Computed values

PET-MAD-S 1.6 (machine-learned potential) predicts that Cd2Hg4STe5 (P3m1) (+1.5% uniaxial strain along [1-100]) has a wavenumber of the lowest-lying optical phonon at the Brillouin zone centre (negative if imaginary) of 11.24 cm-1.
PET-OMat-S (machine-learned potential) predicts that Ta3TiW2C3 (P3m1) has a cell volume per atom of 13 Å³/atom.
GFN1-xTB (tight binding) predicts that SnGe6Si (P3m1) (at 1 GPa) has a wavenumber of the lowest-lying optical phonon at the Brillouin zone centre (negative if imaginary) of 29.86 cm-1.
HSE06 predicts that TiWN2 (I41/amd) has an average DOS within approximately ±0.2 eV of the Fermi level of 0.430 states/eV per atom.
PBEsol predicts that Ga6NP4As (R3) has a K0 of 90 GPa.
vdW-DF-cx predicts that Mg2Bi2S4BrCl (Cm) has a cell volume per atom of 23 Å³/atom.
r²SCAN+D3(BJ) gives Pt3SO5 (R3) (remark: doubtful) a mixing energy relative to PtO2 and PtS2 in the P-3m1 structure of 37.03 meV atom⁻¹.
r2SCAN gives ZnGa4P4S (R3m) (remark: without LO-TO splitting) a highest Γ-point phonon frequency of 385 cm-1.